Calculated properties

formula  symmetry  case  method  computed smallest direct gap [eV]
Pb4GeTe5  I4  (110) surface, 7.1 Å film  HSE06  1.721